Within optB88-vdW//rev-vdW-DF2, breakdown of CH$_{3}$C(C)(CH$_{3}$)NH$_{2}$ already adsorbed on rhodium (111) into CH$_{3}$C(CH$_{3}$)NH$_{2}$* and adsorbed C (remark: the same calculation in rev-vdW-DF2 missed its lab check; the barrier may be too low, as DFT didn't follow the whole path) is found to have a transition-state energy relative to the adsorbed reactant of 1.06 eV.